Simulation summary

Task: estimate the r²SCAN result for F-doped ZnO (P63mc, 2.78% of O sites substituted, 1.2×10²¹ cm⁻³) (periodic array of neutral dopants, at the undoped r2SCAN lattice, no spin-orbit coupling) (remark: not checked against measurements).
Answer: electron Fermi energy (EF − Ec) from the unperturbed host band structure at the same carrier concentration 1.216 eV and Fermi-level density of states N(EF) for the same number of electrons in rigid host bands 2e+21 per eV per cm³

Task: estimate the r2SCAN on PBEsol geometries result for amorphous Rh65C35 (melt-quenched) (remark: some light atoms bonded to each other; a learned potential made the glass).
Answer: Fermi-level density of states 0.63 states/(eV atom)

Q: What does HSE06 on r2SCAN geometries give for a Ga atom (bonded to 4 O; 3.84 Å from the defect) at an O vacancy (charge 0; the missing O was bonded to 2 Ga and 2 Zn; nearest metals Ga at 1.6 Å, Ga at 1.7 Å, Zn at 2.6 Å, Zn at 2.8 Å and Zn at 3.3 Å) in non-crystalline Ga-Zn oxide of metal composition Ga:Zn = 1:2 (remark: such values missed their lab check; a learned potential made the glass; includes a lasting rearrangement of the glass)?
A: The ⁷¹Ga quadrupolar coupling constant C_Q is -7.7 MHz.

Q: What does scalar-relativistic ωB97M-V give for an isolated system of one neutral zirconium atom and one neutral cadmium atom (lowest electronic state found, relative to the separate atoms) (remark: not checked against measurements)?
A: The V(r = 2.2 Å) is 2.182 eV, the V(r = 2.4 Å) is 0.883 eV, the V(r = 2.6 Å) is 0.286 eV and the V(r = 2.8 Å) is 0.040 eV.

Q: What does r2SCAN+rVV10 give for pyrrole adsorbed on hydroxylated anatase TiO2(001), with 4.7 terminal OH per nm² (coverage 0.78 per nm², intact) (remark: the real surface's reconstruction is left out)?
A: The adsorbate charge state from Bader charge analysis (net charge, electron gain negative) is 0.14 e and the adsorbate-induced shift of the vacuum level is -0.37 eV.

Q: What does transition-state theory with Eckart tunneling on ωB97M-V//ωB97X-D3(BJ) give for H + RhH(CO)4 → H2 + Rh(CO)4 (abstraction, gas phase) (remark: not checked against measurements)?
A: The log10 k_HPL at 100 °C (k in cm³/molecule/s) is -11.0, the log10 k_HPL at 200 °C (k in cm³/molecule/s) is -10.9, the log10 k_HPL at 300 °C (k in cm³/molecule/s) is -10.7 and the log10 k_HPL at 400 °C (k in cm³/molecule/s) is -10.6.

Q: What does ωB97M-V//ωB97X-D3(BJ) give for the gas-phase ligand exchange SiCl4 + Al(N(CH3)2)3 → SiCl3N(CH3)2 + Al(N(CH3)2)2Cl (remark: not checked against measurements)?
A: The molar reaction enthalpy ΔrH at T = 298 K is -72.8 kJ/mol, the molar Gibbs energy change on reaction at 100 °C and a pressure of 1 bar is -86.9 kJ/mol, the molar Gibbs energy change on reaction at 200 °C and a pressure of 1 bar is -90.4 kJ/mol, the molar Gibbs energy change on reaction at 300 °C and a pressure of 1 bar is -93.7 kJ/mol and the molar Gibbs energy change on reaction at 400 °C and a pressure of 1 bar is -97.0 kJ/mol.

Task: estimate the PBEsol (partly with r2SCAN force constants) + T-matrix and Boltzmann transport result for an arsenic-for-oxygen substitution (AsO) in β-gallium oxide (space group C2/m, #12) (threefold (two tetrahedral Ga neighbors) O site, charge -1, As relaxed off the site, no free-carrier scattering, 1e20 defects/cm³, averaged over directions) (remark: the same calculation in r2SCAN missed its lab check on dopants that give free carriers; the defect's scattering is probably a little low).
Answer: κ_lat(200 K) 18.6 W m⁻¹ K⁻¹, κ_lat(400 K) 9.82 W m⁻¹ K⁻¹ and κ_lat(600 K) 6.81 W m⁻¹ K⁻¹

Q: What does r2SCAN+rVV10 on rev-vdW-DF2 geometries give for an ordered monolayer of the thiol C11H24OS (R-SH → RS* + ½ H2, R = 11-hydroxyundecyl) on clean W(110) single-crystal surface (4.72 molecules per nm², 1 per cell) (remark: not checked against measurements)?
A: The SAM formation energy per molecule vs the unfunctionalized surface and gas-phase precursor (negative if exothermic) is -3.51 eV and the WF of the uncoated surface is 5.02 eV.

Q: What does HSE give for an indium-for-hafnium substitution (InHf) in baddeleyite-type hafnium oxide (charge +1, spin 1, about C1 symmetry, nucleus: O with 2 Hf at 2.07 to 2.10 Å and 1 In at 2.08 Å, 2.77 Å from the atom with the most spin) (remark: a lower, rearranged state exists)?
A: The l = 1 component of the spin population in the atom's PAW sphere is 0.063 electrons.

Q: What does r2SCAN ΔSCF on r2SCAN+rVV10 geometries give for an F atom (bonded to W, and to Ga of the surface) of intact adsorbed WF6 on bare, unpassivated amorphous InGaZnO4 (coverage 0.86 per nm²) (remark: not checked against measurements; one small patch, and a learned potential made the glass; partly dissociated, with a bond stretched by over 18%; a bond of the surface opens)?
A: The F 1s core-electron binding energy shift (ΔCEBE) relative to F bound to W in an isolated WF6 molecule is -1.81 eV, the F 1s CLS in the initial-state approximation, relative to F bonded to W in isolated WF6 molecules is -0.80 eV and the final-state term of ΔBE(F 1s) vs. gas-phase WF6 (reference F bonded to W) is -1.01 eV.

Task: estimate the r2SCAN-D4//ωB97X-D3(BJ) result for gaseous MoOBr (name: bromooxomolybdenum) (remark: the doublet is spin-contaminated, so the true gap may differ much).
Answer: electronic energy of the doublet relative to the quartet 0.47 eV

Task: estimate the PBEsol ΔSCF on r2SCAN+rVV10 geometries result for a Si atom (in C3H9Si; bonded to 3 C, and to O of the surface) of the adsorbed product of the step O-H* + SiMe3(NMe2) → O-SiMe3* + HNMe2 on OH-terminated α-quartz SiO2(0001) with 9.7 OH nm⁻² as geminal silanols (coverage 0.70 per nm²) (remark: its lab check passed, but had no case like this; the product may have lower forms).
Answer: Si 2p3/2 XPS peak position on a binding-energy scale zeroed at the adsorbate-free surface's vacuum level and calibrated with one measured line 106.50 eV and Si 2p3/2 chemical shift referenced to the substrate's own Si 2p3/2 line -1.94 eV

Q: What does r2SCAN+rVV10 give for the reaction Cl* + AsH3 → AsH2* + HCl on Si0.5Ge0.5(100)(2×1) at 1 ML Cl coverage (one Cl on each dimer atom) (1.22 nm² cell) (remark: this method missed its lab check on barriers; one random arrangement of the alloy)?
A: The surface reaction barrier starting from the adsorbed state is 1.00 eV and the ETS relative to the separated reactants is 0.84 eV.

Task: estimate the r²SCAN result for diffusion of the Cu vacancy along the coincidence interface of Al-terminated θ-CuAl2(001) with O-terminated α-quartz SiO2(0001) (matched at 3:5 surface cells, rotated by 15°, SiO2 strained by 3.5% and -0.4%) (remark: this method missed its lab check; an idealized interface).
Answer: migration barrier along [010] 2.04 eV, migration barrier along [-100] 2.04 eV, lowest activation energy for migration along the boundary minus that in the bulk 1.21 eV and migration barrier in the easiest direction minus the bulk's, plus the segregation energy 0.22 eV

Q: What does scalar-relativistic ωB97M-V give for an isolated system of one neutral phosphorus atom and one neutral molybdenum atom (lowest electronic state found, relative to the separate atoms) (remark: not checked against measurements)?
A: The V(r = 0.5 Å) is 1187.0 eV, the V(r = 0.6 Å) is 677.4 eV, the V(r = 0.7 Å) is 417.6 eV, the V(r = 0.8 Å) is 266.4 eV, the V(r = 0.9 Å) is 170.1 eV and the V(r = 1 Å) is 107.3 eV.

Task: estimate the r²SCAN result for the 12 non-hydroxyl O atoms (those within 4 Å of the defect) at interstitial H (charge -1; as a hydroxyl; nearest metals Zn at 2.7 Å, In at 2.8 Å, In at 2.8 Å, In at 2.8 Å and Zn at 2.9 Å) in amorphous In-Ga-Zn oxide (In:Ga:Zn = 5:1:3) (remark: not checked against measurements; a learned potential made the glass; it may ionize in a larger cell; metals trap two of the electrons, and in HSE06 such forms are almost never as stable as charge +1; includes a lasting rearrangement of the glass; without the cell's charged background, about 0.2 eV higher per unit of positive charge).
Answer: mean O 1s ΔBE (initial state, same atoms, defective minus defect-free) 0.04 eV

Q: What does RPBE//rev-vdW-DF2 give for CHCN adsorbed on the Cu(111) surface (remark: the same calculation in rev-vdW-DF2 missed its lab check)?
A: The formation energy referenced to gas-phase CH4, NH3 and H2 is 5.45 eV.

Task: estimate the r2SCAN+rVV10 on r2SCAN geometries result for one excess Mo atom in hydrogenated a-SiCN at 39 at.% H (charge +2, Fermi level at mid-gap, mean over cells' lowest sites) (remark: not checked against measurements; the glass is a bond-switching model; the glass settled further in some cells).
Answer: dissolution energy relative to bulk Mo 5.12 eV and E_sol vs. isolated Mo atom -0.86 eV

Task: estimate the r2SCAN+rVV10//rev-vdW-DF2 result for CN adsorbed on the Ru(0001) surface (remark: the same calculation in rev-vdW-DF2 missed its lab check).
Answer: formation energy referenced to gas-phase CH4, NH3 and H2 1.82 eV

Q: What does transition-state theory on rev-vdW-DF2//r2SCAN+rVV10 give for the reaction C5H7O2* + H2O → Hacac + OH* at a full inhibitor layer of acetylacetone (enol) (bound by Hacac + OH* → C5H7O2* + H2O; 3.0 per nm²) on hydroxylated m-ZrO2(-111), bridging OH coverage 4.5 nm⁻² (1.33 nm² cell, gas at 10 Pa) (remark: r2SCAN+rVV10 missed its lab check on layers' densities and losses; an upper limit)?
A: The Arrhenius activation energy of the surface reaction starting from the adsorbed state at 250 °C is 1.42 eV, the log10(k/s⁻¹) from the adsorbed state at 250 °C is -1.2 and the log10 of the reactive sticking probability at 250 °C is -12.0.

Task: estimate the GGA-PBEsol result for a carbon-for-oxygen substitution (CO) in alpha-alumina (space group R-3c, #167) (charge -2).
Answer: on-site spring constant k_min of carbon in the most compliant direction 15.3 eV/Å², on-site IFC of C (intermediate axis) 34.1 eV/Å² and C self-force constant along the stiffest principal axis 43.0 eV/Å²

Q: What does B2GP-PLYP-D3(BJ)//ωB97X-D3(BJ) give for the gas-phase dissociative electron attachment e⁻ + BBrI2 → BBrI⁻ + I (remark: not checked against measurements)?
A: The 0 K thermochemical limit for the reaction is 1.72 eV.

Q: What does transition-state theory on r2SCAN-D4//PBE0-D3(BJ) give for the gas-phase reaction GeH3(NH2) → GeH2 + NH3 (remark: not checked against measurements)?
A: The log10 of the high-pressure-limit rate constant in s⁻¹ at 200 °C is -11.2, the log10 of the high-pressure-limit rate constant in s⁻¹ at 300 °C is -6.8 and the log10 of the high-pressure-limit rate constant in s⁻¹ at 400 °C is -3.8.